First-principles data

r2SCAN+rVV10 gives Fr2KBr3 in P-3m1 an electron effective mass m_n* (density of states) of 0.35 m_e, an effective density of states in the conduction band at 300 K of 5.3e+18 cm⁻³, an energy separation between the two lowest conduction bands of 1.26 eV, a hole eff. mass of 5.0 m_e, a DOS effective mass m*_DOS (holes) of 12 m_e and an effective density of states for holes at T = 300 K of 1e+21 cm⁻³.
r²SCAN predicts that MnRhPtCu in F-43m has a magnitude of the spin contribution to the manganese magnetic moment in the presence of SOC of 3.81 μB.